compound	symmetry	case	method	mean U_LR [eV]	average metal–ligand intersite Hubbard V from linear response [eV]	PBEsol+U+V d-orbital weight at the VBM [%]
CrGe2O6	Amm2	element: Cr	PBEsol+U+V	7.58	1.39	1